Relaxed structures from a DFT study of an In dangling bond (backed by two P and one O) near the interface of HfO2 on In-terminated InP(001)

They can include metastable forms and reference structures, such as a clean host or a free molecule. Learned potentials proposed many of the starting structures, and made any amorphous part.

A reaction's end (H2Hf40In48O91P40, charge +1, net moment 1 μB), relaxed in HSE06:
221
Lattice="11.8136 0 0 0 11.8136 0 -0.8021 0.7051 27.9106" pbc="T T T"
In 5.508 8.805 0.033
O 1.144 1.853 0.231
In 9.126 5.6 0.162
In 11.752 8.796 0.275
In 8.833 0.863 0.735
In 2.862 11.782 0.838
In 11.694 3.406 0.873
H 6.908 10.194 0.89
P 7.167 4.543 1.525
P 10.085 7.487 1.645
P 4.231 1.894 1.733
P 4.004 7.528 1.674
P 1.462 5.042 1.804
P 1.107 10.422 1.915
P 7.516 10.926 1.966
P 10.246 2.014 2.344
In 5.665 6.115 3.009
In 2.718 3.368 3.242
In 8.702 9.009 3.224
In 5.659 0.376 3.271
In 11.612 6.198 3.305
In 2.708 8.99 3.31
In 11.634 0.199 3.462
In 8.44 3.377 3.451
P 7.097 7.588 4.597
P 1.327 1.778 4.738
P 4.271 4.74 4.703
P 4.199 10.595 4.659
P 7.089 1.756 4.842
P 10.066 4.783 4.795
P 1.209 7.65 4.839
P 10.086 10.508 4.775
In 5.66 9.082 6.137
In 8.604 0.209 6.218
In 2.745 0.255 6.208
In 11.544 3.194 6.183
In 2.737 6.145 6.204
In 8.556 6.219 6.235
In 5.616 3.256 6.268
In 11.567 9.119 6.307
P 1.205 4.684 7.638
P 10.094 1.682 7.667
P 4.159 1.75 7.699
P 7.111 4.708 7.72
P 4.179 7.647 7.673
P 10.053 7.643 7.71
P 7.132 10.523 7.652
P 1.241 10.623 7.704
In 2.638 3.219 9.139
In 8.597 3.163 9.122
In 11.536 6.137 9.139
In 5.651 12.031 9.074
In 5.605 6.16 9.196
In 2.664 9.087 9.165
In 8.588 9.078 9.199
In 11.54 12.033 9.211
P 7.119 1.651 10.567
P 1.179 1.768 10.633
P 10.067 4.637 10.579
P 4.046 4.717 10.646
P 1.155 7.623 10.638
P 4.167 10.6 10.554
P 7.121 7.592 10.659
P 10.114 10.474 10.689
In 5.55 3.127 11.929
In 5.606 9.116 12.021
In 8.569 11.943 12.049
In 2.688 12.077 12
In -0.24 3.288 12.126
In 8.589 6.041 12.097
In 2.53 6.163 12.203
In -0.318 8.942 12.292
P 10.021 1.71 13.422
P 6.995 4.546 13.415
P 4.172 1.687 13.544
P 4.112 7.739 13.518
P 1.315 10.578 13.486
P 7.065 10.514 13.555
P 9.994 7.359 13.726
P 0.976 4.807 13.758
In 2.84 3.449 14.723
In 11.354 11.876 14.695
In 8.305 2.905 14.807
In 5.603 6.142 14.766
In 8.399 8.898 14.986
In 2.962 9.413 15.048
In 5.761 12.123 15.008
O 10.181 10.195 15.163
O 3.982 5.09 15.594
In 10.991 6.024 15.767
O 7.178 1.526 15.899
O 9.464 4.328 15.857
O 7.056 7.176 15.873
O 4.453 10.678 15.973
H 2.166 8.958 16.499
O -0.421 7.945 16.732
O 2.495 3.078 16.771
O -0.222 11.831 16.755
Hf 10.694 9.871 17.042
O 0.911 5.644 17.123
O 8.581 9.06 17.135
Hf 3.071 5.106 17.402
O 5.014 1.166 17.616
O 6.951 3.632 17.691
Hf 8.882 4.104 17.746
O 6.769 11.25 17.764
O 9.069 2.062 17.886
O 10.229 5.763 17.901
O 2.943 7.106 17.854
Hf 7.143 7.424 17.851
Hf 4.788 10.87 17.916
O -0.06 2.804 17.961
Hf 7.057 1.531 18.114
Hf 3.348 2.025 18.243
Hf 0.931 7.549 18.236
O 5.761 8.825 18.236
O 4.341 3.87 18.348
O 0.576 9.547 18.334
O 9.711 11.134 18.294
Hf 10.877 1.079 18.372
O 5.439 6.334 18.393
O 2.891 11.79 18.425
Hf 0.027 4.542 18.779
O 7.811 5.617 18.898
Hf 8.063 10.202 19.005
O 1.995 4.829 19.191
Hf 5.948 4.557 19.415
Hf 4.2 7.674 19.407
O 8.465 7.992 19.375
O 3.941 9.787 19.528
O 9.879 4.148 19.559
O 0.4 11.884 19.618
Hf 1.829 10.443 19.686
O 6.248 2.58 19.826
O -0.257 6.86 19.881
O 7.664 12.274 19.866
Hf 9.468 6.335 19.982
O 2.102 8.186 19.959
O 3.045 2.46 20.176
O 10.341 1.477 20.496
O 4.077 5.602 20.517
O 6.782 9.805 20.625
O 9.463 10.159 20.589
O 4.946 12.112 20.696
O 0.255 4.056 20.773
Hf 2.27 4.301 21.141
Hf 10.921 11.467 21.254
Hf 6.7 1.382 21.372
Hf 10.167 3.288 21.404
O 4.823 7.978 21.358
O 0.499 9.883 21.367
Hf 4.949 10.208 21.391
O 6.438 4.965 21.462
O 2.774 11.092 21.535
O 9.227 5.197 21.684
Hf 0.96 7.795 21.728
Hf 3.3 1.248 21.791
O 8.188 2.717 22.042
Hf 8.215 9.87 22.113
O 1.911 2.689 22.318
Hf 4.97 6.108 22.303
O 1.784 5.966 22.377
O 8.248 7.943 22.476
O 4.927 2.044 22.572
O 6.744 11.403 22.586
O 0.411 12.27 22.6
O 9.697 11.147 22.88
O -0.471 7.677 22.977
O 2.269 8.772 22.996
O 3.852 4.513 23.087
Hf 7.814 4.552 23.14
O 11.078 3.355 23.214
Hf 1.563 10.691 23.324
O 4.63 10.167 23.362
O 6.509 6.031 23.817
O 2.634 0.798 23.903
Hf 0.655 2.104 23.854
O 4.004 6.776 24.097
O 6.461 3.289 24.293
O 9.076 5.844 24.302
O 8.041 9.781 24.25
Hf 4.505 2.976 24.405
Hf 2.199 5.62 24.398
Hf 8.052 7.686 24.444
O -0.064 9.953 24.387
Hf 6.28 10.852 24.555
O 8.871 3.341 24.661
O 2.136 3.524 24.714
O 6.004 8.397 24.715
Hf 3.715 8.793 24.698
O 0.145 5.796 24.845
O 11.027 0.763 24.86
Hf -0.128 7.955 24.938
Hf 9.871 10.725 24.869
O 5.35 0.914 25.022
O 2.46 10.352 25.14
Hf 10.371 4.576 25.201
O 7.97 11.968 25.248
O 1.943 7.522 25.272
O 9.779 8.509 25.399
Hf 7.609 2.069 25.538
Hf 5.493 6.533 25.648
O -0.07 3.036 25.746
O 4.86 4.638 25.932
O 4.841 10.345 25.924
Hf 3.499 11.998 25.876
O 3.701 2.345 26.359
O 7.34 6.808 26.361
O 1.527 0.971 26.596
O 4.154 7.756 26.604
Hf 1.811 3.203 26.714
Hf -0.661 1.176 26.761
O 2.166 5.153 26.785
O 10.42 11.059 26.899
O 9.257 1.86 26.968
O 0.228 8.18 27.086
O 9.835 5.037 27.157
O 6.688 2.46 27.302
In 1.996 7.118 27.538
In 5.019 3.597 27.803
O 3.56 11.413 27.829
